Calculated properties

We ran LDA on r2SCAN+rVV10 geometries on a polar o-phase (Pca21) HfO$_2$ (001) film with 6 layers of metal ions and vacuum on both sides (1×2 slab, polar c axis, 1 added F⁻ at the positive face and as many F on O sites at the negative face per 52 Å² cell) (remark: not checked against measurements; includes the effect of the field from its faces' net charge; rough, as the bare film leaves this phase) and found that its energy change ΔE on adding charges to the faces of the bare film by uptake of HF and loss of H$_2$O (per pair, negative when favoured) is -0.868 eV.

We ran rev-vdW-DF2 on Si$_3$H$_8$ on silicon-terminated tetragonal WSi$_2$(112) with a pre-existing CH$_3$ coverage of 4.8 per nm² (1.24 nm² of surface per periodic cell) and found that its largest Si-H bond length inside the adsorbate is 1.50 angstrom and its d(Si–Si) in the adsorbate is 2.35 angstrom.

When aqueous-phase Si–H scission by OH⁻ in the Si(SiH$_3$)$_3$-H cluster model of Si (+1 explicit H2O, [etchant] = 1 M, associative route) is calculated with ωB97M-V/SMD//B3LYP-D4 (remark: this method missed its lab check; with so few waters the separated reactants lie too high, so the etchant seems too reactive), the E$_{elec}$(RC) rel. to isolated reactants is -14.2 kJ mol⁻¹, the electronic energy of the first transition state (Si-O bond formation) relative to the separated reactants is -20.7 kJ mol⁻¹, the adduct-intermediate electronic energy measured from the reactants at infinite separation is -42.5 kJ mol⁻¹, the electronic energy of TS2 (Si–H bond cleavage and H transfer) relative to separated reactants is 7.1 kJ mol⁻¹ and the electronic energy of the post-reaction complex with respect to the separated reactants is -82.4 kJ mol⁻¹.

When the band of the symmetric Si-C stretch of CH3 bonded to Si (mixed with the symmetric Si-O stretch of O bonded to two Si; one mode per cell) at the reacting site before the step O-SiMe3* + InMe3 → O-InMe2* + SiMe4 (earlier: SiMe3(NMe2) binds at O-H and loses NMe2 as HNMe2) on α-cristobalite SiO2(101) with 4.9 single silanols per nm² (1.6 nm² cell) is calculated with DFT-PBEsol (remark: not checked against measurements; less sure, as it couples to atoms that were held; rough, from few k-points), the I$_{IR}$ per cell (in-plane, x + y) is 1.1 km/mol.

We ran harmonic transition-state theory on r2SCAN+rVV10//rev-vdW-DF2 on the Mo(acac)2* + O* → Mo(acac)* + CH$_3$C(O)$_2$CHC(CH$_3$)O* step on molybdenum (111) (acac: acetylacetonate) (remark: the same calculation in rev-vdW-DF2 missed its lab check on barriers) and found that its log10(k$_f$/s⁻¹) at 200 °C, per site at unit coverages is -3.5, its log10(k$_f$/s⁻¹) at 300 °C, per site at unit coverages is -0.6, its log10(k$_f$/s⁻¹) at 400 °C, per site at unit coverages is 1.4 and its lg(k$_{rev}$/s⁻¹) at 300 °C, site-normalised, unit coverages is 4.8.

We ran HISS on interstitial O near the Ge(001)/Al$_2$O$_3$ interface (6.7 Å into the Ge from interface 2, the lower (001) face of Ge against Al2O3, bonded to 2 Ge at charge 0) (remark: one site in one model; shallow levels aren't counted) and found that its most stable charge state over the full Ge bandgap is 0.00 e.

We ran ωB97X-D3(BJ) on gaseous YEt2(OH)⁻ (doublet, rearranged, anion of: diethyl(hydroxo)yttrium) and found that its shortest Y–C distance is 2.405 angstrom and its d(Y–O) is 2.049 angstrom.

We ran HISS on Al-site Pd (PdAl) in wurtzite AlN (overall spin moment 1 μB when the defect charge is +2, 2 μB when it is +1) (remark: such values missed their lab check) and found that its free-to-bound emission linewidth at 0 K (electron capture in charge state +2) is 0.56 eV.